DFT-r2SCAN gives CuLaO3(11-20) (R-3c, #167) (top layer 2 O, then O, from the bulk band edges) an ionization energy of 6.2 eV.
DFT-r2SCAN predicts that the (100) surface of RbY3F10 (Fm-3m) (ending in Y over half a plane of Rb and 4 F, from the bulk band edges) has an ionization energy of 7.9 eV.
DFT-r2SCAN gives defect spinel Ti3Zn2O8(110) (top layer half a plane of Ti2O4, then 2 O, from the bulk band edges) an ionization energy of 8.1 eV.
DFT-HSE06 gives AlPt2Ti2Sb(101) (I-42d, #122) (top layer TiSb, then Pt, from the bulk band edges) an ionization energy of 4.7 eV.